Computed values

r2SCAN+rVV10 run on trigonal Hf₃Zr₂S₆Se₄ (P3m1), neutral Zr vacancy defect (next to 6 S), 45-atom supercell, elemental reference states (remark: doubtful: it includes the strain energy of another functional's geometry) finished: formation energy E_f = 7.8 eV
r²SCAN run on trigonal In₅GaN₅Sb (P3m1), neutral N vacancy defect (site 2 of 5), 36-atom supercell, elemental reference states finished: formation energy E_f = 1.8 eV
PET-OMAD-S (machine-learned potential) run on Ta2NbW3C6 (Cm), neutral W vacancy (site 2 of 3), 24-atom cell, from the pure elements finished: formation energy E_f = 6.0 eV
AM05 run on In2Ga5Sb7 (P1), neutral Sb vacancy (site 3 of 7), 28-atom cell, from the pure elements (remark: doubtful: it includes the strain energy of another functional's geometry) finished: formation energy E_f = 2.2 eV
r2SCAN+D3(BJ)-ATM run on orthorhombic In₂TiO₅ (indium titanate) (Cmcm), neutral Ti vacancy defect, 32-atom supercell, elemental reference states finished: formation energy E_f = 13.1 eV
optB88-vdW run on rhombohedral Ca₂Pt₃Zn (R3̄m), neutral Ca vacancy defect, 24-atom supercell, elemental reference states (remark: doubtful: it includes the strain energy of another functional's geometry) finished: formation energy E_f = 2.2 eV
PET-OMat-S (machine-learned potential) run on HfMn4Al (F-43m), neutral Hf vacancy, 24-atom cell, from the pure elements finished: formation energy E_f = 4.2 eV
LDA run on tetragonal Ta₃Pd₂ (I4/mmm), neutral Ta vacancy defect (next to 2 Pd and 12 Ta), supercell size: 25 atoms, chemical potential limit: Pd-rich (remark: doubtful: it includes the strain energy of another functional's geometry) finished: formation energy E_f = 3.4 eV
HSE06 run on Ba2Zn4Ga3Si (P-4m2), neutral Ga vacancy (5-fold site), 30-atom cell, from the pure elements (remark: doubtful: it includes the strain energy of another functional's geometry) finished: formation energy E_f = 1.4 eV
HSE06 run on orthorhombic Ti₂NbAl₉ (Immm), neutral Al vacancy defect (site 3 of 4), 36-atom supercell, elemental reference states (remark: doubtful: it includes the strain energy of another functional's geometry) finished: formation energy E_f = 2.9 eV
MACE-MPA-0 (machine-learned potential) run on tetragonal Sc₂Pt₉Zn (P4/mmm), neutral Pt vacancy defect (site 4 of 4), 24-atom supercell, elemental reference states finished: formation energy E_f = 1.4 eV
r²SCAN run on Ta4Mo3Ir (Pmmm), neutral Mo vacancy (8-fold site), 32-atom cell, from the pure elements finished: formation energy E_f = 3.4 eV